First-principles data

Q: What does r2SCAN + transition-state theory with a kT/h prefactor give for an O vacancy near the interface of SiO2 on 4H-SiC(11-20) (0.0 Å into the amorphous SiO2 from interface 1, total charge 0, reaction: Si-Si + H2O → Si-OH + H-Si) (remark: one path at one site in one model; an end point may not be fully relaxed; may include a change elsewhere in the stack; not checked against measurements)?
A: The log10(kf/s⁻¹) with zero-point energy correction at 125 °C is -1.5, the log10(kf/s⁻¹) with zero-point energy correction at 400 °C is 4.6, the log10 of the backward rate constant in s⁻¹, including ZPE correction, at 125 °C is -7.3 and the log10 of the backward rate constant in s⁻¹, including ZPE correction, at 400 °C is 1.2.

Q: What does RPBE + transition-state theory with a kT/h prefactor give for a Si dangling bond (backed by two O and one Si) near the interface of SiO2 on Si(001) (model 2) (0.9 Å into the amorphous SiO2 from interface 1, total charge 0, reaction: Si-H + HF → Si-F + H2) (remark: one path at one site in one model; the reactants have a lower arrangement; not checked against measurements)?
A: The log10(kf/s⁻¹) with zero-point energy correction at 125 °C is -1.8 and the log10(kf/s⁻¹) with zero-point energy correction at 400 °C is 4.4.